Simulation summary

paraelectric hexagonal yttrium manganite (P6_3/mmc) by r2SCAN+U => conduction-band effective mass 0.94 m₀
BaNiUSe3 (Cmcm) by r2SCAN+rVV10 => volume magnetization μ_0M 0.15 T
MgMnS2 (R3m) by r²SCAN => minimum manganese–sulfur bond distance d_min 2.42 Å, minimum magnesium–sulfur bond distance d_min 2.43 Å
Mg6Pd2Ga (Immm) by r²SCAN => L* 91, CIELAB red-green coordinate a* 0.00, b* 4, C* value in CIELAB color space 4
AgCoSe4 (P2/m) by r²SCAN => compression modulus 49 GPa
Ag3Mn3VSe8 (R-3m) by r²SCAN => minimum vanadium–selenium bond distance d_min 2.56 Å, minimum manganese–selenium bond distance d_min 2.59 Å, minimum silver–selenium bond distance d_min 2.81 Å
potassium indium diphosphate (P2_1/c) by r2SCAN+SOC => hole-band spin splitting 0.00 meV, valence-band spin-splitting constant 0.00 eV Å, energy separation of the spin-split conduction bands 0.00 meV, conduction band spin splitting parameter α_c 0.00 eV Å
FeGaGe (Fddd) by r²SCAN => V_zz at the Ge nucleus -9.96 ×10²¹ V/m², quadrupole asymmetry parameter for germanium 0.02, magnitude of e²qQ/h at the Ge site 47.2 MHz, highest NQR transition frequency for Ge 7.86 MHz